Relaxed structures from a DFT study of these cases:
- HfCl4 adsorbed on a full inhibitor layer of 1-octanethiol (bound by OctSH → C8H17S* + ½ H2; 6.1 per nm²) on bare W(110)
- the reaction HfCl4 → HfCl3* + Cl* at a full inhibitor layer of 1-octanethiol (bound by OctSH → C8H17S* + ½ H2; 6.1 per nm²) on bare W(110)
- the reaction [C8H17S]* + HfCl4 → Cl* + [C8H17S]HfCl3 at a full inhibitor layer of 1-octanethiol (bound by OctSH → C8H17S* + ½ H2; 6.1 per nm²) on bare W(110)
- HfCl4 adsorbed on a full inhibitor layer of 1-octanethiol (bound by OctSH → C8H17S* + ½ H2; 6.1 per nm²), less one molecule per cell, on bare W(110)
- the reaction HfCl4 → HfCl3* + Cl* at a full inhibitor layer of 1-octanethiol (bound by OctSH → C8H17S* + ½ H2; 6.1 per nm²), less one molecule per cell, on bare W(110)
- the reaction [C8H17S]* + HfCl4 → Cl* + [C8H17S]HfCl3* at a full inhibitor layer of 1-octanethiol (bound by OctSH → C8H17S* + ½ H2; 6.1 per nm²), less one molecule per cell, on bare W(110)

They can include metastable forms and reference structures, such as a clean host or a free molecule. Learned potentials proposed many of the starting structures, and made any amorphous part.

A slab (C64Cl4H136HfS8W84), relaxed in r2SCAN+rVV10 with the first 42 atoms held:
297
Lattice="12.9382 0 0 -5.9863 11.47 0 0 0 37.5" pbc="T T F"
W 3.862 0.273 6
W 11.586 0.819 6
W 6.373 1.365 6
W 1.159 1.912 6
W 8.883 2.458 6
W 3.669 3.004 6
W -1.545 3.55 6
W 6.179 4.096 6
W 0.965 4.643 6
W 8.69 5.189 6
W 3.476 5.735 6
W -1.738 6.281 6
W 5.986 6.827 6
W 0.772 7.374 6
W 8.497 7.92 6
W 3.283 8.466 6
W -1.931 9.012 6
W 5.793 9.558 6
W 0.579 10.104 6
W -4.635 10.651 6
W 3.09 11.197 6
W 0 0 8.235
W 7.724 0.546 8.235
W 2.51 1.092 8.235
W 10.235 1.639 8.235
W 5.021 2.185 8.235
W -0.193 2.731 8.235
W 7.531 3.277 8.235
W 2.317 3.823 8.235
W 10.042 4.37 8.235
W 4.828 4.916 8.235
W -0.386 5.462 8.235
W 7.338 6.008 8.235
W 2.124 6.554 8.235
W -3.09 7.101 8.235
W 4.635 7.647 8.235
W -0.579 8.193 8.235
W 7.145 8.739 8.235
W 1.931 9.285 8.235
W -3.283 9.832 8.235
W 4.441 10.378 8.235
W -0.772 10.924 8.235
W 1.151 1.924 10.448
W 3.866 0.275 10.467
W 11.594 0.808 10.451
W 6.382 1.371 10.497
W 8.887 2.465 10.482
W 3.677 3 10.454
W -1.559 3.54 10.49
W 6.166 4.096 10.452
W 0.967 4.65 10.467
W 8.692 5.183 10.496
W 3.473 5.746 10.454
W -1.732 6.292 10.474
W 5.99 6.83 10.455
W 0.783 7.378 10.47
W 8.496 7.916 10.485
W 3.286 8.47 10.47
W -1.928 8.998 10.499
W 5.789 9.565 10.462
W 0.575 10.107 10.457
W -4.618 10.651 10.461
W 3.088 11.208 10.495
W 0.012 0.019 12.638
W 7.686 0.48 12.619
W 2.513 1.11 12.649
W -0.185 2.729 12.616
W 2.337 3.831 12.637
W 10.089 4.455 12.638
W 4.821 4.931 12.64
W 7.319 5.999 12.612
W 2.136 6.552 12.63
W -3.298 9.865 12.632
W 4.435 10.384 12.649
W 5.025 2.174 12.655
W -0.344 5.461 12.662
W 4.634 7.654 12.651
W -0.555 8.181 12.67
W 7.146 8.761 12.65
W 1.947 9.3 12.682
W -0.764 10.949 12.674
W 10.263 1.636 12.759
W 7.511 3.301 12.757
W -3.092 7.131 12.801
S 9.216 3.012 14.442
S 11.403 0.209 14.524
S 5.716 3.658 14.511
S 0.751 4.104 14.479
S 7.907 7.385 14.503
S 3.028 7.978 14.485
S -2.53 11.353 14.501
S -1.782 8 14.736
H 0.658 2.024 15.705
H -0.88 5.937 15.708
H 2.935 5.949 15.788
H 5.309 9.622 15.787
H 3.936 2.769 15.853
C 0.291 3.027 15.945
H 6.078 6.674 15.883
H 1.403 6.852 15.88
H -4.458 11.029 15.872
C 5.011 2.845 16.042
H -0.802 3.009 15.968
H -2.604 6.16 16.029
C -1.633 6.666 16.016
C 2.49 6.934 15.955
H -3.339 9.648 16.021
H 3.821 10.571 15.975
C 4.914 10.62 15.995
C -3.417 10.736 16.036
H 9.286 1.355 16.142
H 5.428 1.834 16.082
H 7.722 2.191 16.1
C 8.804 2.333 16.13
H 7.512 5.65 16.111
C 7.16 6.683 16.052
H 1.982 3.587 17.146
C 0.887 3.586 17.221
H 8.768 4.177 17.244
H 4.885 4.66 17.183
H 4.027 7.717 17.228
H 7.198 8.53 17.154
H 11.167 0.809 17.337
H 3.043 0.953 17.281
C 9.235 3.187 17.3
H 10.318 3.358 17.268
C 5.348 3.668 17.269
H 6.43 3.845 17.305
H 0.591 4.637 17.327
C 7.576 7.505 17.256
C 2.94 7.569 17.253
H 8.67 7.586 17.277
H 2.496 8.568 17.343
H -1.728 11.153 17.287
C 5.454 11.218 17.279
H 6.55 11.194 17.258
C -2.811 11.334 17.288
C -1.327 7.324 17.351
H -0.28 7.649 17.374
H -1.919 8.245 17.436
H 0.807 1.774 18.397
H 3.037 5.743 18.402
H -0.647 2.747 18.478
C 0.45 2.81 18.461
H -1.074 5.504 18.5
H -2.695 6.163 18.536
H 1.486 6.551 18.476
C 2.568 6.733 18.475
H 5.239 9.443 18.492
H 3.846 10.503 18.524
C 4.944 10.5 18.526
H 9.305 1.497 18.629
H 5.333 1.985 18.612
H 7.765 2.327 18.618
C 8.85 2.495 18.607
H 3.823 2.866 18.565
C 4.912 2.998 18.567
H 7.442 5.853 18.623
C -1.634 6.446 18.557
H 5.997 6.838 18.569
C 7.094 6.893 18.566
H -3.243 9.667 18.582
C -3.413 10.751 18.564
H -4.503 10.88 18.552
H 11.169 0.727 19.828
H 2.909 0.982 19.837
C 0.927 3.446 19.76
H 2.024 3.492 19.768
C 5.33 3.777 19.807
H 6.418 3.925 19.793
H 0.589 4.489 19.794
H 4.895 4.785 19.771
C 2.966 7.396 19.788
H 4.05 7.573 19.793
C 7.575 7.644 19.8
H 8.671 7.706 19.781
H 2.503 8.389 19.847
H 7.217 8.682 19.767
C 5.452 11.132 19.814
H 6.549 11.109 19.822
H -1.746 11.315 19.804
C -2.842 11.38 19.829
C 9.255 3.255 19.861
H 10.339 3.425 19.855
H 8.798 4.254 19.853
C -1.322 7.152 19.869
H -0.251 7.391 19.908
H -1.84 8.121 19.887
H 0.795 1.682 20.993
H -0.658 2.656 20.98
C 0.438 2.72 21.006
H 3.051 5.596 20.97
H 1.499 6.4 21.006
C 2.58 6.587 21.019
H 9.306 1.521 21.134
H 5.359 2.087 21.141
H 7.772 2.365 21.143
C 8.858 2.524 21.138
H 3.842 2.955 21.124
C 4.93 3.097 21.109
H -1.228 5.368 21.069
H 7.484 5.946 21.112
H -2.791 6.156 21.083
C -1.71 6.354 21.103
H 6.033 6.92 21.113
C 7.129 6.985 21.097
H 5.204 9.401 21.072
H -3.056 9.686 21.138
H 3.83 10.486 21.08
C 4.929 10.463 21.079
H -4.452 10.738 21.106
C -3.354 10.742 21.112
C 0.867 3.393 22.303
H 1.962 3.463 22.334
H 0.508 4.43 22.311
H 4.949 4.892 22.294
C 2.955 7.264 22.33
H 8.706 7.758 22.345
H 6.552 11.111 22.331
H 4.22 0.033 22.358
H 11.153 0.704 22.363
H 2.767 1.01 22.372
C 9.271 3.253 22.408
H 10.358 3.411 22.397
C 5.35 3.871 22.35
H 6.442 3.986 22.361
H 8.83 4.259 22.412
C -1.346 7.049 22.406
H -0.264 7.235 22.43
H 4.039 7.443 22.353
C 7.61 7.695 22.355
H -1.816 8.042 22.434
H 2.489 8.257 22.376
H 7.253 8.733 22.352
C 5.453 11.115 22.351
C -2.862 11.442 22.373
H 0.731 1.64 23.536
H -0.724 2.602 23.509
C 0.37 2.675 23.55
H 3.009 5.467 23.51
H 1.469 6.285 23.531
H 3.807 3.08 23.612
H -1.316 5.258 23.589
H 7.508 5.962 23.619
H -2.842 6.107 23.624
C -1.756 6.26 23.641
C 2.55 6.461 23.558
H 6.059 6.935 23.628
C 7.153 7 23.631
H 5.269 9.389 23.618
C 4.979 10.447 23.634
H -4.393 10.598 23.626
H 9.297 1.513 23.671
H 5.323 2.22 23.734
H 7.79 2.403 23.716
C 8.88 2.528 23.69
C 4.893 3.227 23.652
H -2.867 9.751 23.7
H 3.882 10.452 23.666
C -3.308 10.754 23.657
Cl 0.666 10.354 24.094
C 0.787 3.353 24.848
H 4.88 5.072 24.786
C 3.043 0.065 24.911
H 4.12 0.26 24.943
H 2.549 1.039 24.93
C 9.346 3.254 24.945
H 1.875 3.434 24.921
H 10.433 3.378 24.946
C 5.253 4.05 24.88
H 0.383 4.367 24.912
C -1.353 6.936 24.942
C 2.921 7.148 24.862
H 4 7.311 24.936
C 7.625 7.689 24.903
H 8.716 7.734 24.944
H 2.447 8.13 24.923
C 5.537 11.116 24.884
H 6.63 11.145 24.858
H 11.175 0.679 24.967
H 6.337 4.107 25.012
H 8.907 4.254 25.005
H -0.266 7.057 25.002
H -1.793 7.934 25.014
H 7.253 8.716 24.955
H 0.434 2.798 25.72
H 2.612 6.566 25.734
H 4.831 3.623 25.79
H -1.675 6.367 25.815
H 7.279 7.164 25.796
H 5.239 10.589 25.791
H -3.219 10.999 25.821
H 9.069 2.715 25.852
Hf 0.724 10.695 26.387
Cl 6.458 1.464 26.855
Cl 2.761 10.031 27.228
Cl -0.92 9.489 27.462

A slab (C64Cl4H136HfS8W84), relaxed in r2SCAN+rVV10 with the first 42 atoms held:
297
Lattice="12.9382 0 0 -5.9863 11.47 0 0 0 37.5" pbc="T T F"
W 3.862 0.273 6
W 11.586 0.819 6
W 6.373 1.365 6
W 1.159 1.912 6
W 8.883 2.458 6
W 3.669 3.004 6
W -1.545 3.55 6
W 6.179 4.096 6
W 0.965 4.643 6
W 8.69 5.189 6
W 3.476 5.735 6
W -1.738 6.281 6
W 5.986 6.827 6
W 0.772 7.374 6
W 8.497 7.92 6
W 3.283 8.466 6
W -1.931 9.012 6
W 5.793 9.558 6
W 0.579 10.104 6
W -4.635 10.651 6
W 3.09 11.197 6
W 0 0 8.235
W 7.724 0.546 8.235
W 2.51 1.092 8.235
W 10.235 1.639 8.235
W 5.021 2.185 8.235
W -0.193 2.731 8.235
W 7.531 3.277 8.235
W 2.317 3.823 8.235
W 10.042 4.37 8.235
W 4.828 4.916 8.235
W -0.386 5.462 8.235
W 7.338 6.008 8.235
W 2.124 6.554 8.235
W -3.09 7.101 8.235
W 4.635 7.647 8.235
W -0.579 8.193 8.235
W 7.145 8.739 8.235
W 1.931 9.285 8.235
W -3.283 9.832 8.235
W 4.441 10.378 8.235
W -0.772 10.924 8.235
W 1.151 1.923 10.449
W 6.167 4.096 10.449
W 3.865 0.276 10.466
W 11.594 0.809 10.45
W 6.382 1.371 10.496
W 8.887 2.465 10.482
W 3.677 3.001 10.454
W -1.56 3.54 10.491
W 0.967 4.65 10.468
W 8.692 5.182 10.496
W 3.471 5.746 10.454
W -1.733 6.292 10.475
W 5.991 6.829 10.454
W 0.782 7.378 10.471
W 8.496 7.916 10.483
W 3.286 8.47 10.47
W -1.929 8.998 10.498
W 5.789 9.564 10.462
W 0.574 10.107 10.456
W -4.618 10.65 10.461
W 3.088 11.207 10.496
W 0.013 0.017 12.636
W 7.684 0.481 12.618
W 2.514 1.11 12.65
W -0.184 2.728 12.618
W 2.337 3.83 12.636
W 10.087 4.451 12.64
W 4.822 4.933 12.638
W 7.322 6.001 12.614
W 2.135 6.555 12.63
W 4.634 7.653 12.647
W 7.147 8.761 12.65
W -3.297 9.864 12.63
W 5.025 2.174 12.654
W -0.346 5.459 12.661
W -0.555 8.181 12.671
W 1.942 9.3 12.682
W 4.434 10.384 12.65
W -0.765 10.95 12.676
W 10.267 1.634 12.758
W 7.507 3.303 12.755
W -3.092 7.129 12.796
S 9.203 2.993 14.44
S 11.411 0.217 14.522
S 5.71 3.661 14.509
S 0.755 4.105 14.479
S 7.901 7.391 14.509
S 3.032 7.986 14.481
S -2.535 11.346 14.501
S -1.784 7.99 14.737
H 0.688 2.033 15.718
H -0.903 5.913 15.699
H 3.921 2.786 15.849
H 2.964 5.966 15.794
H 5.336 9.638 15.796
C 0.303 3.031 15.95
H 6.053 6.71 15.885
H 1.41 6.837 15.862
C 2.495 6.943 15.948
H -4.461 11.013 15.874
C 4.996 2.853 16.041
H -0.79 2.995 15.966
H -2.626 6.153 16.018
C -1.649 6.648 16.01
H -3.326 9.645 16.033
H 3.832 10.565 15.969
C 4.923 10.631 15.995
C -3.417 10.733 16.042
H 9.233 1.323 16.132
H 5.406 1.84 16.083
H 7.688 2.191 16.09
C 8.772 2.311 16.121
H 7.47 5.665 16.121
C 7.134 6.704 16.056
C 0.88 3.607 17.227
H 1.975 3.631 17.158
H 8.774 4.153 17.238
H 4.885 4.672 17.178
C 2.915 7.595 17.249
H 3.997 7.78 17.231
H 7.198 8.552 17.155
H 11.129 0.826 17.337
H 3.022 0.961 17.279
C 9.218 3.152 17.296
H 10.304 3.296 17.27
C 5.336 3.676 17.269
H 6.419 3.84 17.309
H 0.562 4.651 17.327
C -1.34 7.295 17.35
C 7.56 7.522 17.26
H 8.655 7.587 17.282
H 2.436 8.579 17.334
H -1.735 11.175 17.294
C 5.444 11.243 17.281
H 6.54 11.246 17.265
C -2.82 11.344 17.292
H -0.286 7.596 17.382
H -1.912 8.228 17.434
H 0.833 1.798 18.408
H 3.065 5.774 18.398
H -0.644 2.736 18.473
C 0.451 2.825 18.465
H -1.143 5.462 18.493
H -2.745 6.168 18.526
H 1.489 6.532 18.467
C 2.564 6.749 18.47
H 5.271 9.464 18.493
H 3.848 10.483 18.516
C 4.945 10.511 18.525
H 9.235 1.459 18.624
H 5.293 1.996 18.616
H 7.719 2.331 18.607
C 8.808 2.469 18.599
H 3.796 2.899 18.563
C 4.887 3.015 18.567
H 7.4 5.874 18.629
C -1.675 6.42 18.551
H 5.97 6.88 18.571
C 7.068 6.919 18.57
H -3.237 9.677 18.59
C -3.418 10.759 18.569
H -4.509 10.877 18.555
H 11.112 0.744 19.828
H 2.887 0.997 19.838
C 0.902 3.476 19.766
H 1.997 3.554 19.781
C 5.314 3.792 19.806
H 6.403 3.923 19.794
H 8.801 4.231 19.842
H 0.534 4.51 19.796
H 4.895 4.806 19.765
C 2.939 7.423 19.784
H 4.015 7.638 19.79
C 7.558 7.666 19.803
H 8.655 7.718 19.781
H 2.441 8.4 19.844
H 7.21 8.707 19.771
C 5.428 11.159 19.817
H 6.525 11.169 19.83
H -1.759 11.34 19.812
C -2.855 11.397 19.833
C 9.229 3.219 19.854
H 10.318 3.358 19.851
C -1.346 7.115 19.865
H -0.267 7.318 19.907
H -1.831 8.101 19.88
H 0.81 1.711 21
H -0.668 2.646 20.979
C 0.426 2.739 21.01
H 3.081 5.624 20.96
H 1.505 6.377 20.999
C 2.579 6.599 21.012
H 9.225 1.486 21.13
H 5.312 2.104 21.144
H 7.718 2.377 21.135
C 8.808 2.502 21.131
H 3.81 2.999 21.123
C 4.901 3.122 21.109
H -1.316 5.33 21.069
H 7.459 5.969 21.115
H -2.85 6.172 21.08
C -1.764 6.333 21.099
H 6.012 6.95 21.116
C 7.109 7.01 21.1
H 5.221 9.419 21.071
H -3.061 9.702 21.144
H 3.818 10.465 21.073
C 4.916 10.474 21.078
H -4.463 10.745 21.109
C -3.365 10.756 21.117
C 0.832 3.424 22.308
H 1.925 3.525 22.342
C 5.333 3.891 22.349
H 0.444 4.45 22.314
H 4.947 4.918 22.292
C 2.933 7.283 22.325
H 8.689 7.778 22.347
H 6.515 11.164 22.338
H 4.201 0.053 22.368
H 11.088 0.718 22.366
H 2.746 1.026 22.377
C 9.241 3.222 22.4
H 10.332 3.344 22.392
H 6.426 3.989 22.36
H 8.832 4.241 22.401
C -1.375 7.023 22.398
H -0.288 7.174 22.42
H 4.011 7.493 22.352
C 7.593 7.718 22.357
H -1.812 8.031 22.421
H 2.439 8.262 22.373
H 7.237 8.757 22.355
C 5.417 11.137 22.353
C -2.881 11.459 22.379
H 0.737 1.666 23.537
H -0.74 2.595 23.514
H 3.034 5.484 23.5
H 1.471 6.257 23.517
C 2.546 6.464 23.549
C 0.352 2.692 23.554
H 3.776 3.122 23.609
C 4.864 3.253 23.65
H -1.393 5.242 23.599
H 7.489 5.985 23.62
H -2.897 6.131 23.622
C -1.808 6.256 23.639
H 6.039 6.956 23.626
C 7.133 7.023 23.632
H 5.272 9.402 23.61
C 4.955 10.452 23.632
H -4.413 10.605 23.623
H 9.212 1.484 23.664
H 5.28 2.24 23.732
H 7.729 2.415 23.699
C 8.822 2.51 23.68
H -2.881 9.77 23.707
H 3.858 10.43 23.661
C -3.33 10.769 23.661
Cl 0.543 10.338 24.084
H 4.877 5.098 24.786
C 3.007 0.082 24.918
H 2.504 1.052 24.936
C 9.299 3.224 24.938
C 0.756 3.377 24.852
H 1.843 3.482 24.923
C 5.235 4.071 24.879
H 0.33 4.381 24.92
C -1.389 6.94 24.931
C 2.893 7.157 24.857
H 3.967 7.352 24.935
C 7.6 7.712 24.906
H 2.39 8.124 24.92
C 5.496 11.129 24.885
H 6.588 11.188 24.858
H 4.081 0.291 24.956
H 11.106 0.683 24.973
H 10.39 3.31 24.952
H 6.319 4.111 25.014
H 8.895 4.239 24.99
H -0.301 7.045 24.986
H 8.691 7.759 24.95
H -1.815 7.945 24.994
H 7.225 8.737 24.959
H 0.418 2.812 25.724
H 2.598 6.563 25.725
H 8.993 2.697 25.843
H 4.804 3.648 25.788
H -1.717 6.385 25.813
H 7.252 7.184 25.796
H 5.213 10.591 25.79
H -3.256 11.012 25.826
Hf 0.596 10.687 26.378
Cl 6.328 1.454 26.856
Cl 2.654 10.057 27.193
Cl -1.019 9.46 27.472

A slab (C64H136S8W84), relaxed in r2SCAN+rVV10 with the first 42 atoms held:
292
Lattice="12.9382 0 0 -5.9863 11.47 0 0 0 32.5" pbc="T T F"
W 3.862 0.273 6
W 11.586 0.819 6
W 6.373 1.365 6
W 1.159 1.912 6
W 8.883 2.458 6
W 3.669 3.004 6
W -1.545 3.55 6
W 6.179 4.096 6
W 0.965 4.643 6
W 8.69 5.189 6
W 3.476 5.735 6
W -1.738 6.281 6
W 5.986 6.827 6
W 0.772 7.374 6
W 8.497 7.92 6
W 3.283 8.466 6
W -1.931 9.012 6
W 5.793 9.558 6
W 0.579 10.104 6
W -4.635 10.651 6
W 3.09 11.197 6
W 0 0 8.235
W 7.724 0.546 8.235
W 2.51 1.092 8.235
W 10.235 1.639 8.235
W 5.021 2.185 8.235
W -0.193 2.731 8.235
W 7.531 3.277 8.235
W 2.317 3.823 8.235
W 10.042 4.37 8.235
W 4.828 4.916 8.235
W -0.386 5.462 8.235
W 7.338 6.008 8.235
W 2.124 6.554 8.235
W -3.09 7.101 8.235
W 4.635 7.647 8.235
W -0.579 8.193 8.235
W 7.145 8.739 8.235
W 1.931 9.285 8.235
W -3.283 9.832 8.235
W 4.441 10.378 8.235
W -0.772 10.924 8.235
W 1.151 1.923 10.449
W 3.865 0.275 10.466
W 11.594 0.808 10.451
W 6.382 1.371 10.496
W 8.887 2.465 10.481
W 3.677 3.001 10.454
W -1.559 3.54 10.489
W 6.166 4.096 10.452
W 0.967 4.65 10.467
W 8.69 5.183 10.495
W 3.473 5.745 10.454
W -1.733 6.292 10.475
W 5.99 6.83 10.456
W 0.783 7.378 10.47
W 8.496 7.916 10.484
W 3.285 8.47 10.47
W -1.929 8.998 10.497
W 5.789 9.564 10.462
W 0.574 10.107 10.457
W -4.619 10.65 10.461
W 3.088 11.207 10.495
W 0.012 0.017 12.637
W 7.685 0.479 12.618
W 2.514 1.109 12.649
W -0.185 2.727 12.616
W 2.337 3.831 12.638
W 10.091 4.457 12.637
W 4.822 4.931 12.642
W 7.321 6.002 12.614
W 2.136 6.551 12.63
W -3.299 9.862 12.628
W 4.434 10.383 12.648
W 5.024 2.173 12.652
W -0.343 5.46 12.663
W 4.633 7.654 12.652
W -0.556 8.182 12.668
W 7.145 8.759 12.652
W 1.947 9.3 12.683
W -0.765 10.949 12.674
W 10.262 1.634 12.757
W 7.509 3.301 12.755
W -3.091 7.13 12.797
S 9.222 3.024 14.431
S 11.402 0.214 14.523
S 5.716 3.653 14.514
S 0.751 4.101 14.483
S 7.893 7.39 14.518
S 3.025 7.977 14.49
S -2.542 11.347 14.503
S -1.789 8.012 14.729
H 0.679 2.017 15.703
H -0.871 5.969 15.732
H 3.936 2.723 15.835
H 2.937 5.948 15.796
H 6.009 6.709 15.846
H 5.274 9.619 15.771
C 0.297 3.013 15.945
H 1.392 6.832 15.865
H -4.486 11.059 15.859
C 5.009 2.809 16.031
H -0.796 2.978 15.962
C -1.624 6.702 16.033
C 7.087 6.68 16.036
C 2.477 6.929 15.955
H -3.427 9.628 15.971
H 3.803 10.593 15.966
C 4.896 10.623 15.986
C -3.458 10.718 16.016
H 5.439 1.804 16.058
H 7.774 2.217 16.133
C 8.851 2.394 16.142
H 7.402 5.634 16.081
H -2.594 6.196 16.067
H 9.365 1.433 16.185
H 10.343 3.515 17.218
C 0.879 3.576 17.226
H 1.974 3.596 17.153
H 8.76 4.27 17.2
H 4.852 4.605 17.198
H 3.985 7.734 17.248
H 7.163 8.501 17.177
H 11.188 0.799 17.333
H 3.081 0.878 17.302
C 9.269 3.302 17.277
C 5.328 3.619 17.272
H 6.407 3.809 17.315
H 0.564 4.62 17.336
C -1.306 7.398 17.346
C 7.508 7.462 17.265
H 8.603 7.51 17.303
C 2.9 7.57 17.26
H -0.265 7.743 17.34
H 2.44 8.563 17.342
H -1.76 11.015 17.289
H 6.543 11.15 17.254
C 5.448 11.202 17.273
C -2.832 11.253 17.286
H -1.914 8.308 17.417
H 0.823 1.754 18.388
H 3.006 5.746 18.41
H -0.642 2.71 18.481
C 0.454 2.786 18.461
H 3.809 2.769 18.544
H 1.445 6.535 18.471
C 2.525 6.73 18.479
H 5.891 6.817 18.544
H 5.185 9.431 18.48
H -3.384 9.584 18.531
H 3.817 10.524 18.508
C 4.915 10.494 18.515
C -3.479 10.677 18.541
H -4.557 10.881 18.528
H 9.432 1.655 18.649
H 5.337 1.919 18.592
H 7.86 2.422 18.648
C 8.937 2.633 18.61
C 4.895 2.923 18.557
H -0.985 5.624 18.551
H 7.306 5.79 18.597
H -2.626 6.236 18.584
C -1.573 6.55 18.583
C 6.989 6.84 18.555
H 11.18 0.71 19.822
H 2.974 0.85 19.849
C 0.929 3.416 19.764
C 9.334 3.439 19.838
H 2.025 3.482 19.764
C 5.286 3.693 19.812
H 10.411 3.651 19.811
H 6.368 3.873 19.805
H 8.837 4.418 19.817
H 0.573 4.453 19.81
H 4.821 4.688 19.794
C 2.906 7.398 19.794
H 3.987 7.588 19.805
C 7.476 7.557 19.808
H 8.574 7.588 19.8
H 2.431 8.387 19.849
H 7.148 8.604 19.789
H -1.789 11.066 19.817
C 5.432 11.109 19.809
H 6.527 11.053 19.827
C -2.875 11.231 19.825
C -1.268 7.312 19.867
H -0.206 7.591 19.88
H -1.823 8.259 19.86
H 0.836 1.638 20.98
H -0.634 2.589 20.988
C 0.461 2.67 21.007
H 3.002 5.601 20.982
H 1.444 6.395 21.016
C 2.525 6.589 21.027
H 3.774 10.507 21.045
H 9.473 1.731 21.135
H 5.365 1.975 21.105
H 7.905 2.509 21.15
C 8.984 2.714 21.131
H 3.821 2.796 21.105
C 4.904 2.972 21.097
H -1.077 5.579 21.13
H 7.333 5.843 21.095
H -2.676 6.288 21.129
C -1.608 6.541 21.133
H 5.903 6.848 21.095
C 7.001 6.889 21.09
H 5.114 9.381 21.053
H -3.313 9.535 21.076
C 4.87 10.451 21.063
C -3.469 10.621 21.086
H -4.558 10.76 21.081
C 0.89 3.336 22.308
H 1.984 3.426 22.331
H 0.51 4.365 22.331
C 2.899 7.274 22.334
C 5.391 11.076 22.35
H 11.141 0.678 22.357
H 2.918 0.819 22.384
C 9.376 3.473 22.39
C 5.299 3.723 22.361
H 10.456 3.672 22.378
H 6.384 3.895 22.362
H 8.893 4.459 22.39
H 4.843 4.722 22.352
C -1.271 7.3 22.409
H -0.2 7.542 22.418
H 3.981 7.458 22.352
C 7.488 7.574 22.36
H 8.585 7.612 22.356
H -1.794 8.266 22.406
H 2.431 8.267 22.373
H 7.154 8.62 22.367
H 6.486 11.019 22.364
H -1.805 11.076 22.377
C -2.896 11.205 22.37
H 0.796 1.567 23.525
H -0.677 2.508 23.521
H 2.962 5.486 23.528
H 5.365 1.999 23.644
C 0.416 2.595 23.551
H 3.819 2.811 23.619
C 4.901 2.993 23.637
H 7.355 5.835 23.612
H 1.421 6.305 23.555
C 2.502 6.48 23.572
H 5.915 6.821 23.614
C 7.01 6.875 23.626
H 5.078 9.356 23.598
H -3.302 9.504 23.618
C 4.835 10.425 23.609
H 3.74 10.482 23.592
C -3.488 10.584 23.628
H -4.578 10.693 23.603
H 9.477 1.738 23.651
H 7.928 2.55 23.681
C 9.01 2.73 23.668
H -1.127 5.558 23.655
H -2.704 6.308 23.663
C -1.631 6.532 23.673
H 11.08 0.646 24.949
C 0.838 3.267 24.851
H 1.926 3.351 24.919
C 9.426 3.472 24.931
C 5.271 3.748 24.905
H 0.431 4.28 24.922
H 4.797 4.733 24.93
C 2.889 7.171 24.872
H 3.971 7.313 24.937
C 7.477 7.554 24.906
H 2.427 8.159 24.943
H 6.454 11 24.938
C 5.364 11.058 24.89
C -2.94 11.191 24.911
H 2.826 0.791 24.964
H 10.507 3.632 24.955
H 6.351 3.905 24.969
H 8.951 4.456 24.984
C -1.27 7.275 24.951
H -0.195 7.472 25
H 8.569 7.575 24.965
H -1.782 8.24 25.003
H 7.127 8.588 24.952
H -1.854 11.077 24.966
H 0.492 2.706 25.722
H 2.576 6.592 25.744
H 9.15 2.92 25.832
H 4.96 3.205 25.8
H -1.544 6.704 25.841
H 7.106 7.035 25.792
H 4.965 10.561 25.777
H -3.37 10.717 25.796
